{"formula": "CsF6In2K", "sg": "R3", "case": "(10-10) in-plane biaxial strain of +0.8%", "xc": "CHGNet 0.3.0+D3(BJ) (machine-learned potential)", "elastic strain energy [meV per atom]": 0.125, "avg. in-plane stress (+ = tension) [GPa]": 0.132}
{"formula": "AgIn2Ni3Zr2", "sg": "P-4m2", "case": "-1.5% uniaxial strain parallel to [001]", "xc": "PET-OMat-S (machine-learned potential)", "elastic strain energy [meV per atom]": 0.600, "longitudinal stress in uniaxial tension (+) or compression (−) [GPa]": -0.806}
{"formula": "As2BaO6", "sg": "C2/c", "case": "+1.5% uniaxial strain parallel to [001]", "xc": "r2SCAN meta-GGA", "elastic strain energy [meV per atom]": 1.212, "longitudinal stress in uniaxial tension (+) or compression (−) [GPa]": 1.988}
{"formula": "GeSe2Sn", "sg": "C2/m", "case": "-1% uniaxial strain parallel to [0001]", "xc": "r2SCAN meta-GGA", "elastic strain energy [meV per atom]": 0.560, "longitudinal stress in uniaxial tension (+) or compression (−) [GPa]": -0.660}
{"formula": "CuPd3Pt2", "sg": "P4/mmm", "case": "-0.8% uniaxial strain parallel to [100]", "xc": "EAM (force field)", "elastic strain energy [meV per atom]": 0.508, "longitudinal stress in uniaxial tension (+) or compression (−) [GPa]": -1.437}
{"formula": "CdO8Zn7", "sg": "P3m1", "case": "(11-20) in-plane biaxial strain of -2%", "xc": "r2SCAN meta-GGA", "elastic strain energy [meV per atom]": 5.439, "avg. in-plane stress (+ = tension) [GPa]": -3.318}
{"formula": "Mg7Zn", "sg": "P-6m2", "case": "+0.5% uniaxial strain parallel to [1-100]", "xc": "DFT (PBEsol)", "elastic strain energy [meV per atom]": 0.084, "longitudinal stress in uniaxial tension (+) or compression (−) [GPa]": 0.344}
{"formula": "AsGa2In2P3", "sg": "Pm", "case": "+1.5% biaxial (001) strain at constant perpendicular cell length", "xc": "SevenNet-l3i5 (machine-learned potential)", "elastic strain energy [meV per atom]": 4.509, "avg. in-plane stress (+ = tension) [GPa]": 1.951}
{"formula": "orthorhombic BaO3Ti", "case": "sheared by +3% between the [010] and [100] axes", "xc": "DFT (PBEsol)", "elastic strain energy [meV per atom]": 4.294, "tangential stress [GPa]": 3.615}
{"formula": "Pd2PtTl", "sg": "P4/mmm", "case": "(001) in-plane biaxial strain of +1.6%", "xc": "PET-OMAD-S (machine-learned potential)", "elastic strain energy [meV per atom]": 3.501, "avg. in-plane stress (+ = tension) [GPa]": 2.122}
{"formula": "AuCoCuNi2", "sg": "P4mm", "case": "(001) in-plane biaxial strain of +0.8%", "xc": "HSE06 hybrid DFT", "remark": "doubtful", "elastic strain energy [meV per atom]": -17.96, "avg. in-plane stress (+ = tension) [GPa]": 0.695}
{"formula": "Rb2PdH6", "sg": "Fm-3m", "case": "+0.5% biaxial strain in the (001) plane", "xc": "DFT (PBEsol)", "elastic strain energy [meV per atom]": 0.066, "avg. in-plane stress (+ = tension) [GPa]": 0.131}
{"formula": "Ge2SeSnTe2", "sg": "P-3m1", "case": "(11-20) in-plane biaxial strain of +1%", "xc": "PET-MAD-S 1.6 (machine-learned potential)", "elastic strain energy [meV per atom]": 1.541, "avg. in-plane stress (+ = tension) [GPa]": 0.892}
{"formula": "Al3Si2Y2", "sg": "C2/m", "case": "(100) in-plane biaxial strain of -3.6%", "xc": "MACE-MPA-0 (machine-learned potential)", "elastic strain energy [meV per atom]": 30.72, "avg. in-plane stress (+ = tension) [GPa]": -7.711}
{"formula": "C4H16Cl6N2Pt", "sg": "Immm", "case": "-0.8% uniaxial strain parallel to [100]", "xc": "r2SCAN+D3(BJ)", "elastic strain energy [meV per atom]": 0.051, "longitudinal stress in uniaxial tension (+) or compression (−) [GPa]": -0.161}
{"formula": "AuW3", "sg": "Pm-3n", "case": "+0.8% uniaxial strain parallel to [111]", "xc": "HSE06 hybrid DFT", "elastic strain energy [meV per atom]": -0.288, "longitudinal stress in uniaxial tension (+) or compression (−) [GPa]": -0.523}
{"formula": "Li3N", "sg": "P6/mmm", "case": "+2% biaxial strain in the (0001) plane", "xc": "PET-OMAD-S (machine-learned potential)", "elastic strain energy [meV per atom]": 3.858, "avg. in-plane stress (+ = tension) [GPa]": 2.817}
{"formula": "CdSn4Se5", "sg": "I4/m", "case": "-0.75% biaxial strain in the (001) plane", "xc": "PET-OMAD-S (machine-learned potential)", "elastic strain energy [meV per atom]": 1.297, "avg. in-plane stress (+ = tension) [GPa]": -1.096}
{"formula": "Al3CuRh4", "sg": "R-3m", "case": "+1% axial strain along [1-100] at fixed cross-section", "xc": "PET-MAD-S 1.6 (machine-learned potential)", "elastic strain energy [meV per atom]": 1.344, "longitudinal stress in uniaxial tension (+) or compression (−) [GPa]": 3.208}
{"formula": "HfO2", "sg": "Pca21", "case": "-2.25% uniaxial strain along [001], other dimensions held", "xc": "r2SCAN meta-GGA", "remark": "doubtful: two programs disagree under PBEsol", "elastic strain energy [meV per atom]": 7.189}
{"formula": "Cd3ZnSSe3", "sg": "P3m1", "case": "+1.5% uniaxial strain along [1-100]", "xc": "MACE-MPA-0 (machine-learned potential)", "elastic strain energy [meV per atom]": 0.683, "longitudinal stress in uniaxial tension (+) or compression (−) [GPa]": 0.530}
{"formula": "HfSiO4", "sg": "I41/amd", "case": "-1.5% uniaxial strain along [110]", "xc": "PET-OMAD-S (machine-learned potential)", "elastic strain energy [meV per atom]": 1.193, "longitudinal stress in uniaxial tension (+) or compression (−) [GPa]": -2.369}
{"formula": "Cd5S4Se", "sg": "I4/m", "case": "-2% uniaxial strain parallel to [001]", "xc": "MACE-MPA-0 (machine-learned potential)", "elastic strain energy [meV per atom]": 2.366, "longitudinal stress in uniaxial tension (+) or compression (−) [GPa]": -1.792}
{"formula": "XeC2O4F2", "sg": "C2/m", "case": "-4.5% biaxial strain in the (100) plane", "xc": "rVV10", "elastic strain energy [meV per atom]": 3.285, "avg. in-plane stress (+ = tension) [GPa]": -0.721}
{"formula": "AgCuHgSnTe4", "sg": "I-4", "case": "-1.5% uniaxial strain parallel to [100]", "xc": "BEEF-vdW", "elastic strain energy [meV per atom]": 0.572, "longitudinal stress in uniaxial tension (+) or compression (−) [GPa]": -0.337}
{"formula": "AlCu2GaS4", "sg": "I-4", "case": "-1.5% uniaxial strain parallel to [110]", "xc": "SevenNet-0+D3(BJ) (machine-learned potential)", "elastic strain energy [meV per atom]": 1.034, "longitudinal stress in uniaxial tension (+) or compression (−) [GPa]": -1.220}
{"formula": "NbO", "sg": "Pm-3m", "case": "sheared by +4.5% between the [001] and [110] axes", "xc": "PET-MAD-S 1.6 (machine-learned potential)", "elastic strain energy [meV per atom]": 6.591, "tangential stress [GPa]": 3.803}
{"formula": "BaCuO2", "sg": "Cmmm", "case": "+1.6% axial strain along [010] at fixed cross-section", "xc": "BEEF-vdW", "elastic strain energy [meV per atom]": 2.466, "longitudinal stress in uniaxial tension (+) or compression (−) [GPa]": 3.262}
{"formula": "A15 SnV3", "case": "(111) in-plane biaxial strain of -0.5%", "xc": "CHGNet 0.3.0 (machine-learned potential)", "elastic strain energy [meV per atom]": 0.213, "avg. in-plane stress (+ = tension) [GPa]": -0.518}
{"formula": "AlNi4Zr5", "sg": "P4/m", "case": "-0.8% uniaxial strain parallel to [110]", "xc": "EAM (force field)", "elastic strain energy [meV per atom]": 0.157, "longitudinal stress in uniaxial tension (+) or compression (−) [GPa]": -0.349}
{"formula": "CoNiPd2Sb8", "sg": "P-1", "case": "(001) in-plane biaxial strain of -0.75%", "xc": "SevenNet-0 (machine-learned potential)", "elastic strain energy [meV per atom]": 0.623, "avg. in-plane stress (+ = tension) [GPa]": -0.569}
{"formula": "Cd4HgS4Te", "sg": "Cm", "case": "+1.6% biaxial strain in the (001) plane, other dimensions held", "xc": "Stillinger-Weber (force field)", "elastic strain energy [meV per atom]": 5.527, "avg. in-plane stress (+ = tension) [GPa]": 2.028}